Simulation summary

Q: What does PET-OMAD-S+D3(BJ) (machine-learned potential) give for AgScSrSeTe2 in Cmcm, No. 63?
A: The energy of formation is -1.23 eV/atom.